We ran PBEsol on Ta2ZnAl in Amm2 (+1% biaxial strain in the (001) plane) and found that its lowest q = 0 optical phonon frequency ν_opt (minus sign if imaginary) is 72.22 cm-1.
We ran PET-MAD-S 1.6 (machine-learned potential) on MgZn3Se2STe in Cm and found that its V/N is 24.2 Å^3/atom.
When HfRh2Zn in Immm is calculated with r2SCAN, the density of electronic states g(E) within roughly 0.4 eV on either side of the Fermi level is 0.246 states/eV per atom.
We ran HSE06 on Cr2W in Fmmm and found that its density of electronic states g(E) within roughly 0.4 eV on either side of the Fermi level is 0.437 states/eV per atom and its highest Gamma-point phonon wavenumber of the calculated cell is 400.5 cm-1.